formula	symmetry	system	method	remark	result
Y2Au2Pb	P4_2/mnm, No. 136	Ag dopant on a Pb site (AgPb), 1-in-8 replacement	r2SCAN	-	ΔE_sub 0.61 eV
Sm2BiO2 (1 0 1) surface	I4/mmm, No. 139	d_slab = 3.8 Å	PBEsol	-	density of states N(E) averaged over approximately EF ± 0.2 eV 3.425 states/eV per atom; spin polarization P close to the Fermi level 88.39 %; maximum site-projected spin moment 5.042 Bohr magnetons
YNi5B2	Immm	-	HSE12s	-	density of states N(E) averaged over approximately EF ± 0.4 eV 0.350 states/eV per atom
Au5Ag2 (0 0 1) surface	C2/c, No. 15	d_slab = 14.9 Å	PBEsol	-	density of states N(E) averaged over approximately EF ± 0.2 eV 0.270 states/eV per atom
Y3PtAu2In3	P31m, No. 157	neutral Y antisite on the In site (YIn), simulation box of 27 atoms	HSE06	-	density of states N(E) averaged over approximately EF ± 0.4 eV 0.419 states/eV per atom
wurtzite GaAs	P63mc	W substituting for Ga, 1 in 24	EV93	-	total spin magnetic moment of the cell 1.003 Bohr magnetons; maximum site-projected spin moment 0.713 Bohr magnetons
Ti6AuAs2	P31m, No. 157	neutral Ti vacancy (VTi) (11-fold site), 27 atoms per supercell, pure elements as reference	r2SCAN	doubtful: a label or description may not fit the structure that was computed	defect formation enthalpy ΔHf 1.58 eV
Ca2ScAg3	P4/mmm, No. 123	neutral Sc interstitial (Sc(i)), 24 atoms per supercell, pure elements as reference	r²SCAN+D3(BJ)	-	defect formation enthalpy ΔHf 2.89 eV
Mn4C	Pm-3m, No. 221	neutral Mn vacancy (VMn) (12-fold site), carbon-rich, 40 atoms/cell	PBEsol	doubtful: a reported test of magnetic order or of stability may not show what is said of it	defect formation enthalpy ΔHf 2.40 eV
Sr3Pd4Sb4	Immm	neutral Sr interstitial, 33-atom cell, from the pure elements	PET-MAD-S 1.6 (machine-learned potential)	-	defect formation enthalpy ΔHf 1.05 eV
HfTe3	P2_1/m, No. 11	-	r²SCAN+D3(BJ)	-	density of states N(E) averaged over approximately EF ± 0.4 eV 0.297 states/eV per atom
LaIr2GeP (1 0 0) surface	P4/nmm, No. 129	d_slab = 8.3 Å	HSE06	-	calculated energy gap 0.00 eV
ScTaFe4	F-43m, No. 216	neutral Fe antisite on the Sc site (FeSc), simulation box of 24 atoms	r2SCAN	-	density of states N(E) averaged over approximately EF ± 0.4 eV 0.558 states/eV per atom; spin polarization P close to the Fermi level -5.01 %; total spin magnetic moment of the cell 34.27 Bohr magnetons; maximum site-projected spin moment 3.125 Bohr magnetons
Mo3Ru2Ni	P-6m2	(11-20) surface, 5.4 Å film	HISS	doubtful: it includes the strain energy of another functional's geometry	surface energy per unit area 2.73 J/m2
Mo3ReS6Te2	Pmm2, No. 25	Cl dopant on a S site (ClS) (site 2 of 3), 16.7% Cl-doped	r²SCAN+rVV10	-	density of states N(E) averaged over approximately EF ± 0.4 eV 0.239 states/eV per atom
Co6Ga5Ge	Cmmm, No. 65	-	PET-OMat-S (machine-learned potential)	-	V/N 12.0 Å^3/atom
KRhSe2	R3m	Mn substituting for Rh, 25% Mn	optB88-vdW	-	total spin magnetic moment of the cell 4 Bohr magnetons; maximum site-projected spin moment 3.824 Bohr magnetons
TiTe2	P6_3mc, No. 186	-	r²SCAN+D3(BJ)	-	a-axis lattice constant 3.772 Å; c-axis lattice parameter 13.38 Å
SrAu2SiSe4 (0 1 0) surface	I222, No. 23	d_slab = 19.3 Å	vdW-DF2	-	conduction band minimum below the vacuum level 4.53 eV
MgCuMn3O8	C2/m, No. 12	Sb dopant on a Mn site (SbMn) (site 1 of 2), 1-in-6 replacement	PBEsol+DMFT	-	largest screened d-shell local moment in the paramagnetic phase 3.915 Bohr magnetons; largest instantaneous d-electron local moment 3.996 Bohr magnetons
SrAu2Sn2	P21/m	(010) surface, 6.9 Å film	r2SCAN	-	density of states N(E) averaged over approximately EF ± 0.2 eV 0.503 states/eV per atom
FeCu2Al4	R-3m, No. 166	-	PBEsol+SOC	-	density of states N(E) averaged over approximately EF ± 0.2 eV 0.349 states/eV per atom
Ba2PtPd3Ga4	C222	-	r²SCAN-L	-	density of states N(E) averaged over approximately EF ± 0.4 eV 0.528 states/eV per atom
AgInSe2O8	C2/m, No. 12	neutral O vacancy (VO) (site 3 of 3), 36 atoms per supercell, pure elements as reference	r2SCAN	-	defect formation enthalpy ΔHf 1.42 eV
MgZn6S3Te4	Cm, No. 8	As dopant on a Te site (AsTe) (site 3 of 4), 1-in-12 replacement	PBEsol	doubtful	total spin magnetic moment of the cell 0.127 Bohr magnetons; maximum site-projected spin moment 0.021 Bohr magnetons
RuIr3	C2/m, No. 12	neutral Ir vacancy (VIr) (site 1 of 3), iridium-rich, 32 atoms/cell	MACE-MPA-0 (machine-learned potential)	-	defect formation enthalpy ΔHf 2.33 eV
CaMg2PBi	P3m1	neutral Mg-on-Ca antisite, 45-atom cell, from the pure elements	LDA	doubtful: it includes the strain energy of another functional's geometry	defect formation enthalpy ΔHf 2.06 eV
Hf2ZrS2Se4	C2/m	-	MACE-MPA-0+D3(BJ) (machine-learned potential)	-	V/N 23.3 Å^3/atom
K2TlInO4	P2/m	neutral Tl vacancy, 32-atom cell, from the pure elements	PBEsol	-	defect formation enthalpy ΔHf 6.25 eV
β-MoGe2	-	Ta dopant on a Mo site (TaMo), 1-in-9 replacement	HSE06	-	density of states N(E) averaged over approximately EF ± 0.4 eV 0.182 states/eV per atom
Y2Sc4Ge3O2	I4/mmm, No. 139	Si dopant on a Ge site (SiGe) (9-fold site), 16.7% Si-doped	HISS	-	density of states N(E) averaged over approximately EF ± 0.4 eV 0.405 states/eV per atom
Ni3Ti-type TiPt3	-	Cd dopant on a Pt site (CdPt) (site 1 of 2), 1-in-24 replacement	HSE06	-	density of states N(E) averaged over approximately EF ± 0.4 eV 0.333 states/eV per atom